Simulation summary

- diamond cubic silicon (#227), nearest-neighbor Te_Si–B_Si pair, charge +1, atom: B with 3 Si at 2.08 Å and 1 Te at 2.40 Å, part of the defect: HSE06 ΔSCF on r2SCAN geometries (remark: such values missed their lab check, which had only other elements; one k-point can split like atoms by about 0.3 eV) B 1s core-level shift with respect to B_Si in the -1 charge state 1.59 eV